Computed values

## Mn7Cr (I4/mmm)
r2SCAN results
remark: doubtful
transverse wave speed c_T in a polycrystalline solid: 3.746 km/s
Debye characteristic temperature from elastic data: 524.0 K

## CsPbI3 (caesium lead iodide) (P4/mbm, No. 127)
PBEsol results
transverse wave speed c_T in a polycrystalline solid: 1.119 km/s
Debye characteristic temperature from elastic data: 103.5 K

## BaAgNaSe2 (Cmme), on the lattice of BaAgCuSe2
PBEsol results
transverse wave speed c_T in a polycrystalline solid: 1.994 km/s
Debye characteristic temperature from elastic data: 233.4 K

## ZnSiSbP (I212121, No. 24)
PBEsol results
transverse wave speed c_T in a polycrystalline solid: 2.956 km/s
Debye characteristic temperature from elastic data: 345.9 K

## NiSr2O3Br (P4/nmm, No. 129)
PBEsol results
transverse wave speed c_T in a polycrystalline solid: 2.257 km/s
Debye characteristic temperature from elastic data: 293.4 K

## Au2Ta (Immm, No. 71)
r2SCAN results
transverse wave speed c_T in a polycrystalline solid: 1.875 km/s
Debye characteristic temperature from elastic data: 243.7 K

## ZnNi3 (I4/mmm, No. 139)
r2SCAN results
transverse wave speed c_T in a polycrystalline solid: 2.965 km/s
Debye characteristic temperature from elastic data: 443.9 K

## Zn2BaSi (Pmmn, No. 59)
r2SCAN results
transverse wave speed c_T in a polycrystalline solid: 2.394 km/s
Debye characteristic temperature from elastic data: 280.8 K

## BaCoNi3O8 (R-3m)
PBEsol results
transverse wave speed c_T in a polycrystalline solid: 2.708 km/s
Debye characteristic temperature from elastic data: 385.5 K

## Ir6MnTi (P-6m2, No. 187)
r2SCAN results
transverse wave speed c_T in a polycrystalline solid: 2.830 km/s
Debye characteristic temperature from elastic data: 388.4 K

## MgY2Ni9 (R3m)
PBEsol results
transverse wave speed c_T in a polycrystalline solid: 2.971 km/s
Debye characteristic temperature from elastic data: 417.0 K

## Cd2Ge2PBi2As (P1, No. 1), P1-type order, 50% pairs of dissimilar atoms
SevenNet-l3i5 (machine-learned potential) results
transverse wave speed c_T in a polycrystalline solid: 1.147 km/s
Debye characteristic temperature from elastic data: 124.4 K